Simulation summary

[ωB97M-V/SMD//B3LYP-D4] the aqueous cleavage of the Si-O bond of Si(OH)3-OSiH3 (a cluster model of SiO2) by H2O2 (keeping its O-O bond), 3 further explicit waters, etchant at 1 mol/L, associative path (remark: this method missed its lab check): Gibbs free energy of the reactant complex relative to the separated reactants at 25 °C = 20.3 kJ/mol, G_rel of the intermediate (adduct, 25 °C, separated reactants as reference) = 78.9 kJ/mol, G_rel of transition state 2 (H transfer and Si–O bond rupture, 25 °C, zero at the isolated reactants) = 89.8 kJ/mol, G_rel of the product complex (25 °C, reference: infinitely separated reactants) = 46.7 kJ/mol
[optB88-vdW//rev-vdW-DF2] reaction of adsorbed Mo(NH)F6 to form adsorbed Mo(HF)NF5 at the molybdenum/nitrogen-terminated (001) face of beta-phase Mo2N (remark: the same calculation in rev-vdW-DF2 missed its lab check; a reactant or product has no intact minimum; further bonds break past the saddle): E_a from the adsorbed reactant = 0.88 eV
[DFT (PBEsol)] polar orthorhombic (Pca21) ZrO2 with Y on 6.25% of the cation sites, Ce on 3.12% of the cation sites and compensating vacancies on 1.56% of the O sites, stress-free, one quasi-random Zr29Y2CeO63 cell, uniform polarization reversal with the polar and spacer layers swapping roles (remark: not checked against measurements): activation barrier for ferroelectric switching = 31.6 meV per formula unit, E_reversed − E_initial (dopants fixed in place) = 19.9 meV per formula unit, switched charge density along c divided by two (P_s) = 45.6 μC/cm²
[rev-vdW-DF2] the transition state for diffusion of H into the Pd(100) surface, 1.6 H atoms/nm², between its most stable site up to 2.15 Å deep and that 2.15 to 4.3 Å deep: lower frequency of the two H modes orthogonal to the reaction coordinate in a rigid host = 1273 cm^-1, wavenumber ν̃ of the higher of two localised H modes across the path in a static lattice = 1347 cm^-1
[r2SCAN-D4//ωB97X-D3(BJ)] electron-induced dipolar dissociation of gaseous SeHBr into H⁻ and SeBr⁺ (remark: not checked against measurements): reaction threshold energy from thermochemistry at 0 K = 11.24 eV
[DFT (PBEsol)] wurtzite Al0.75Sc0.25N with Si on 8.33% of the cation sites and C on 8.33% of the anion sites, stress-free, one quasi-random Al32Sc12Si4C4N44 cell, single domain (remark: the same calculation in r2SCAN+rVV10 missed its lab check): d33 = 19.6 pm/V, d31 = -6.9 pm/V, d15 = -2.5 pm/V, effective piezoelectric coefficient d33,f of a clamped film along c = 11.64 pm/V
[RPBE] Fe4/W(110), adsorption only, no surface reaction (remark: the same calculation in r2SCAN+rVV10 missed its lab check): energy of the heaped or upright form less the flat-lying form = 1.67 eV
[transition-state theory on RPBE//r2SCAN+rVV10] otherwise clean (110)-oriented GaAs surface, reaction AsH3(g) + CH3* → AsH2* + CH4(g) (exchange with a surface group; the molecule's H atom bonds to the surface group's C atom, and the rest of the molecule stays on the surface) at a surface Ga atom, H bonded to a neighbouring As, A = 1.35 nm² per cell (remark: not checked against measurements; the barrier may be largely the molecule's release from another site): log10 of the reaction rate per free site in s⁻¹ from the gas at 1 Torr and 400 °C = -10.7, log10 of the reaction rate per free site in s⁻¹ from the gas at 1 Torr and 550 °C = -8.4, log10 of the reaction rate per free site in s⁻¹ from the gas at 1 Torr and 700 °C = -6.7
[B2GP-PLYP-D3(BJ)//ωB97X-D3(BJ)] the gas-phase dissociative electron attachment e⁻ + C3F8 → C2F5 + CF3⁻, parent molecule: octafluoropropane (remark: not checked against measurements): reaction threshold energy from thermochemistry at 0 K = 2.15 eV
[r2SCAN+rVV10//rev-vdW-DF2] CH2CNH on the mixed hafnium/nitrogen-terminated HfN (100) surface (remark: the same calculation in rev-vdW-DF2 missed its lab check): adsorption energy, with more negative values meaning stronger binding = -3.03 eV, E_form (ref. CH4(g), NH3(g), H2(g)) = 1.75 eV
[ωB97M-V/C-PCM//B3LYP-D4 with no outer waters and a literature proton hydration energy] aqueous half-reaction [Fe(CN)3(H2O)3] + e⁻ ⇌ [Fe(CN)3(H2O)3]⁻, ligand, in any protonation state: cyanide (remark: the same calculation in ωB97M-V/SMD missed its lab check; a species may have a lower form): standard electrode potential relative to the standard hydrogen electrode (SHE) = 1.11 V
[harmonic transition-state theory on optB88-vdW//rev-vdW-DF2] the reaction Ru(C2H5)Cp(CO)2* + H* → Ru(C2H5)(CO)2* + CpH* on Ru(0001) (remark: the same calculation in rev-vdW-DF2 missed its lab check on barriers; only an estimate, as no saddle converged): common logarithm of the rate constant of the forward reaction in s⁻¹ per site, at 200 °C and unit coverages = 4.1, common logarithm of the rate constant of the forward reaction in s⁻¹ per site, at 300 °C and unit coverages = 5.9, common logarithm of the rate constant of the forward reaction in s⁻¹ per site, at 400 °C and unit coverages = 7.2, base-10 logarithm of the per-site reverse rate constant in s⁻¹ at 300 °C and unit coverages = -0.4
[ωB97M-V//ωB97X-D3(BJ)] exit-channel complex of the gas-phase Rh(CH2CHCH2)(CO)2 + SiH4 → Rh(SiH3)(CO)2 + CH3CHCH2 silylation, calculated as a singlet (remark: not checked against measurements): enthalpy minus the summed enthalpies of the isolated reactants, all at 298 K = -42.9 kJ/mol
[r2SCAN meta-GGA] polar orthorhombic (Pca21) Hf0.5Zr0.5O2 with N on 1.56% of the anion sites and F on 1.56% of the anion sites, stress-free, one quasi-random Hf16Zr16O62NF cell (remark: not checked against measurements): K_VRH = 215 GPa, Hill shear modulus, G_H = 111 GPa
[ωB97M-V//ωB97X-D3(BJ)] gas-phase dissociative electron attachment e⁻ + InMe(OMe)2 → In(OMe)2 + CH3⁻ (remark: not checked against measurements): reaction threshold energy from thermochemistry at 0 K = 2.60 eV
[rev-vdW-DF2] AlF* → Al* + F* step on the (110) surface of CoAl with mixed Al/Co termination (remark: this method missed its lab check): E_a from the adsorbed reactant = 1.45 eV, apparent activation barrier, referenced to the gas-phase reactant = -1.39 eV
[one-shot HSE06 on r2SCAN+rVV10 orbitals and geometries] free-standing (001) slab of polar orthorhombic (Pca21) HfO2 with 6 cation layers, polarization along c, 1×2 surface cell, positive and negative polar surfaces bearing 2 OH⁻ and 2 H⁺ respectively, In-doped (2 on Hf sites, with 1 O vacancy, per 52 Å² cell), dopants in the surface cation layer on the negative side (remark: not checked against measurements; sensitive to the arrangement of H; the k-mesh can miss a band edge): ionization potential of the positively poled surface = 7.46 eV, ionisation potential at the negatively polarised face = 6.46 eV, χ (P⁺ surface) = 3.40 eV, χ (P⁻ surface) = 2.40 eV, computed E_gap (counting any surface states) = 4.06 eV
[r2SCAN meta-GGA] Cu [Fm-3m], under a constant hydrostatic pressure of 8 GPa, in shear on (111) along [11-2], other stresses relaxed, stress and strain counted from the hydrostatic state: effective elastic constant of the slowest sound wave at shear strain γ = 10.5% = 15.4 GPa
[ωB97X-D3(BJ)] gaseous dmae⁻, singlet, anion of: 2-dimethylaminoethoxyl radical: zero-point energy E_ZP = 3.796 eV
[rev-vdW-DF2//r2SCAN+rVV10] fluorine-passivated α-Al2O3(0001) with 10.2 fluorine atoms per nm², ligand transfer F* + SiHCl(CH3)2 → Cl* + SiHF(CH3)2, which hands Cl to a top Al atom (originally bonded to 2 O and 2 F), periodic surface cell, 1.37 nm² in area (remark: r2SCAN+rVV10 missed its lab check on barriers; the starting site has a lower form): forward activation barrier starting from the adsorbed reactant = 0.46 eV, relative energy of the transition state, with the separated reactants as zero = -0.17 eV, reverse activation barrier relative to the adsorbed products = 0.49 eV, overall barrier height with desorption, max(E_j − E_i) for state j after state i = 0.50 eV
[HSE06 on r2SCAN geometries] a-InZnO (In:Zn = 5:1), In atom (bonded to 6 O; to 5 O without the defect; 3.43 Å from the defect) at interstitial H (charge -1; as H on metal; nearest metals In at 1.9 Å, In at 2.0 Å, In at 2.7 Å, In at 2.9 Å and In at 3.4 Å) (remark: such values missed their lab check, which had only other elements; a learned potential made the glass; usually not the lowest form at this charge; includes a lasting rearrangement of the glass): ¹¹⁵In C_Q = 210 MHz
[r2SCAN meta-GGA] m-HfO2, complex formed by silicon incorporated on the hafnium sublattice and an oxygen monovacancy, charge 0, at a 3-fold site of O, C1 symmetry, atom: the defect's Si, with 3 O as neighbours: largest eigenvalue of the on-site force-constant matrix (all other atoms held fixed) = 24.6 eV/Å², on-site force constant along the intermediate principal axis (all other atoms fixed) = 19.3 eV/Å², smallest eigenvalue of the on-site force-constant matrix with all other atoms held fixed = 14.8 eV/Å²
[r2SCAN meta-GGA] gallium nitride (GaN), beryllium incorporated on the gallium sublattice, total magnetic moment 1 μB for q = 0 and 0 μB for q = -1 (remark: one charge would lose its carrier to a band; this level is far from its measurements; from an extrapolated curve; such values missed their lab check): reorganization energy in charge state 0, from the optimized geometry of charge state -1 = 0.46 eV, S_HR in charge state 0, from the geometry of charge state -1 = 16
[ωB97M-V/C-PCM//B3LYP-D4] the aqueous cleavage of the Si-O bond of Si(OH)F2-OSiH3 (a cluster model of SiO2) by HF2⁻ with NH4⁺, 3 further explicit waters, etchant at 1 mol/L, its parts already together, associative path (remark: this method missed its lab check): Gibbs free energy of the reactant complex relative to the separated reactants at 25 °C = 20.2 kJ/mol, Gibbs free energy change at 25 °C from the separated reactants to transition state 1 (Si-F bond-forming step) = 27.8 kJ/mol, Gibbs free energy of the first intermediate (adduct) relative to the separated reactants at 25 °C = -5.1 kJ/mol, free energy of the second transition state (Si-F bond formation with 3 hydrogen transfers) with respect to the isolated reactants at 25 °C = 36.9 kJ/mol, relative free energy at 25 °C of the adduct formed as the second intermediate, with the sum of the isolated reactants set to zero = -17.0 kJ/mol, ΔG(separated reactants → adduct IM3) at 25 °C = 22.9 kJ/mol
[DD-r2SCAN] magnesium oxide (MgO), sodium incorporated on the magnesium sublattice, most stable configuration of each charge state (remark: not checked against measurements): relaxation volume of the defect with charge -1, electron chemical potential at the VBM = 5.3 Å^3, relaxation volume for q = -1, E_F at the CBM = -5.0 Å^3, dE_f/dε_∥ ((001) biaxial strain, tension positive, charge state -1, E_F = E_VBM) = -84 meV/%, formation energy change per unit tensile strain under [110] uniaxial stress, q = -1, E_F at the valence band maximum = -39 meV/%
[ωB97M-V//ωB97X-D3(BJ)] gas-phase dissociative ionization e⁻ + Rh(MeCp)(CO)2 → Rh(MeCp)(CO)⁺ + CO + 2 e⁻ (remark: not checked against measurements; far from the other functionals): reaction threshold energy from thermochemistry at 0 K = 8.68 eV
[r2SCAN ΔSCF on r2SCAN+rVV10 geometries] bare Mo(110) surface, C atom (bonded to 3 H and C) of intact adsorbed EtI, adsorbed at a surface density of 0.89 × 10¹⁴ per cm² (remark: not checked against measurements; at best metastable, as a reacted form is lower): core-level C 1s binding-energy shift (relative to C bonded to 3 H and C in gaseous EtI, after adding the adsorbate-free surface's work function) = -1.78 eV, initial-state part of the C 1s shift (relative to C bonded to 3 H and C in gaseous EtI, after adding the adsorbate-free surface's work function) = 0.92 eV, final-state (screening) part of the C 1s shift (relative to C bonded to 3 H and C in gaseous EtI, after adding the adsorbate-free surface's work function) = -2.70 eV
[RPBE-D3//r2SCAN+rVV10] atomic F adsorbed on α-cristobalite SiO2(101) with 4.9 Si-CH3 per nm², coverage 0.61 per nm², reacted: on 1 Si, CH3 came loose from the slab, and in the surface 1 Si-C bond opened (remark: not checked against measurements; other products may be lower): reaction energy for chemisorption from the gas, with reaction at the surface (negative = exothermic) = -2.96 eV
[HSE06-D3(BJ)//r2SCAN+rVV10] amorphous Si3N4 with 4.3 NH2 and 4.3 NH per nm², etch step (*N)2SiF2 + HCl(g) → (*N)SiClF2 + *NH (HCl breaking the Si-N back bond; once the site has reacted with 1 HF), at the Si that starts bonded to F at 1.59, F at 1.61, N at 1.73 and N at 1.75 Å, whose 1.73 Å bond breaks, 1.16 nm² cell (remark: one patch of a glass that a learned potential made; one site of one small amorphous model; the surface is metastable, as it has a lower form): computed initial thin-slab band gap including surface states = 4.71 eV, E_HOMO (slab, before reaction, vs. vacuum) = -5.53 eV, energy of the lowest unoccupied state of the initial slab, referenced to vacuum = -0.82 eV, computed E_g of the thin slab at the TS, surface states included = 4.48 eV
[DFT-LDA] wurtzite AlN alloyed with Y at 16.7% of the cation sites, (0001) film, +3% biaxial strain, one Al40Y8N48 SQS, single-domain (remark: not checked against measurements): elastic stiffness C11 = 280 GPa, elastic stiffness C12 = 115 GPa, elastic stiffness C13 = 115 GPa, elastic stiffness C33 = 224 GPa, elastic stiffness C44 = 108 GPa
[scalar-relativistic r2SCAN] pair of neutral Pd and Au atoms in vacuum, unrestricted formalism, lowest electronic state obtained: expectation value of the S² operator with the atoms 1.5 Å apart = 0.78, expectation value of the S² operator with the atoms 1.6 Å apart = 0.76, expectation value of the S² operator with the atoms 1.8 Å apart = 0.75, expectation value of the S² operator with the atoms 2 Å apart = 0.75, expectation value of the S² operator with the atoms 2.2 Å apart = 0.75, expectation value of the S² operator with the atoms 2.4 Å apart = 0.76
[LAK on r2SCAN geometries] a-InGaO (In:Ga = 2:1), O atom (bonded to 2 In and 2 Ga; 3.44 Å from the defect) at an O vacancy holding one H (charge -1; as H on metal; the missing O was bonded to 2 In and 1 Ga; nearest metals In at 1.4 Å, In at 1.9 Å, Ga at 2.2 Å, In at 3.4 Å and In at 3.4 Å) (remark: such values missed their lab check; a learned potential made the glass; metals trap two of the electrons, and in HSE06 such forms are almost never as stable as charge +1): ¹⁷O QCC (C_Q) = 1.49 MHz